[r2SCAN+rVV10] dried amorphous SiO2, with strained, exposed Si and 1.4 free OH per nm², tricarbonyl(trimethylenemethane)ruthenium adsorbed on a full inhibitor layer of aniline (bound by aniline → C6H6N* + H*; 1.4 per nm²), 1.45 nm² cell (remark: one patch of a glass that a learned potential made; the slab has a lower form): closest O···H contact, O of the molecule to H of an inhibitor = 2.19 Å, precursor Ru height above the top non-hydrogen atom of the undisturbed layer = 1.1 Å, net molecular charge in the adsorbed state (Bader partitioning) = 0.00 e
[r2SCAN+rVV10] clean Cu(111), tetraisopropoxohafnium adsorbed on a full inhibitor layer of aniline (bound by aniline → C6H6N* + ½ H2; 5.4 per nm²), less one molecule per cell,, 1.48 nm² periodic slab model: closest O···H contact, O of the molecule to H of an inhibitor = 2.35 Å, precursor Hf height above the top non-hydrogen atom of the undisturbed layer = 3.5 Å, net molecular charge in the adsorbed state (Bader partitioning) = 0.00 e
[r2SCAN+rVV10] clean W(110), (cyclopentadienyl)trimethoxohafnium adsorbed on a full inhibitor layer of aniline (bound by aniline → C6H6N* + ½ H2; 2.0 per nm²), 1.48 nm² periodic slab model: closest O···H contact, O of the molecule to H of an inhibitor = 2.15 Å, precursor Hf height above the top non-hydrogen atom of the undisturbed layer = 2.3 Å, net molecular charge in the adsorbed state (Bader partitioning) = -0.06 e
[r2SCAN+rVV10] bare TiN(100), RuO4 adsorbed on a full inhibitor layer of HCOOH (bound by HCOOH → CHO2* + ½ H2; 5.6 per nm²), 1.78 nm² cell (remark: its electronic state is in doubt; the adsorbed precursor is ionized, so this holds only at about one per cell): closest O···H contact, O of the molecule to H of an inhibitor = 2.32 Å, precursor Ru height above the top non-hydrogen atom of the undisturbed layer = 2.9 Å, net molecular charge in the adsorbed state (Bader partitioning) = -0.54 e
[r2SCAN+rVV10] hydroxylated m-ZrO₂(1̄11) with 4.5 × 10¹⁴ bridging OH/cm², tricarbonyl(trimethylenemethane)ruthenium adsorbed on a full inhibitor layer of aniline (bound by aniline + OH* → C6H6N* + H2O; 2.3 per nm²), 1.33 nm² periodic slab model: closest O···H contact, O of the molecule to H of an inhibitor = 2.17 Å, shortest distance from the molecule's O to the surface's Zr = 2.57 Å, precursor Ru height above the top non-hydrogen atom of the undisturbed layer = 1.1 Å, net molecular charge in the adsorbed state (Bader partitioning) = -0.02 e
[r2SCAN+rVV10] bare Mo(110), Mo(CO)6 adsorbed on a full inhibitor layer of C6H6 (bound by C6H6 → C6H5* + ½ H2; 2.6 per nm²), 1.54 nm² cell (remark: it binds more strongly between the inhibitors): closest O···H contact, O of the molecule to H of an inhibitor = 2.57 Å, precursor Mo height above the top non-hydrogen atom of the undisturbed layer = 3.8 Å, net molecular charge in the adsorbed state (Bader partitioning) = -0.04 e
[r2SCAN+rVV10] bare Ru(0001), MoO2Cl2 adsorbed on a full inhibitor layer of butylphosphonic acid (bound by BuPO3H2 → PC4H10O3* + ½ H2; 5.7 per nm²), 1.57 nm² cell (remark: the adsorbed precursor is ionized, so this holds only at about one per cell; the reference layer relaxed to a lower form): closest O···H contact, O of the molecule to H of an inhibitor = 2.40 Å, precursor Mo height above the top non-hydrogen atom of the undisturbed layer = 1.3 Å, net molecular charge in the adsorbed state (Bader partitioning) = -0.44 e